Calculated properties

crystal & space group & method & result \\
\hline
ScAmSe3 & Cmcm & r²SCAN & Fermi-level DOS including spin-orbit effects 1.03 per eV per atom \\
Mg2Au3Ga2 & C2/m & r²SCAN & Fermi-level DOS including spin-orbit effects 0.25 per eV per atom \\
Tl3Pu2ZrS6 & C2/m & r2SCAN+rVV10 & Fermi-level DOS including spin-orbit effects 0.45 per eV per atom \\
CaNiPtSi2 & I-4m2 & r²SCAN & Fermi-level DOS including spin-orbit effects 0.54 per eV per atom; E_coh (SOC) 5.03 eV atom⁻¹ \\
Y3Pt2Zn4 & C2/m & r²SCAN & Fermi-level DOS including spin-orbit effects 0.60 per eV per atom; E_coh (SOC) 3.95 eV atom⁻¹ \\
Hf7As2P2 & Imm2 & r²SCAN & Fermi-level DOS including spin-orbit effects 0.50 per eV per atom \\
Nb2PtSe2S4 & C2/m & r2SCAN+rVV10 & Fermi-level DOS including spin-orbit effects 0.13 per eV per atom \\
Sc2Pd8Au & C2/m & r²SCAN & Fermi-level DOS including spin-orbit effects 0.37 per eV per atom \\
Ba3AuAs & C2/m & r2SCAN+rVV10 & Fermi-level DOS including spin-orbit effects 0.52 per eV per atom \\
La6SnP2Te3 & C2/m & r2SCAN+rVV10 & Fermi-level DOS including spin-orbit effects 0.42 per eV per atom \\
Y2AuZn7 & P-4m2 & r²SCAN & Fermi-level DOS including spin-orbit effects 0.50 per eV per atom \\
V5Ir4Pd & P4/mmm & r²SCAN & Fermi-level DOS including spin-orbit effects 0.98 per eV per atom \\